Calculated properties

compound  symmetry  method  peak n-type ZT at 600 K with the lattice thermal conductivity scaled from 300 K
ordered CdTe₀.₂₅Se₀.₇₅  P4̄3m, #215  derived from AMSET without the carriers' screening of phonons (r²SCAN's bands fitted to HSE06's, with spin-orbit coupling), and from the phonons' Boltzmann equation (r²SCAN+rVV10)  0.136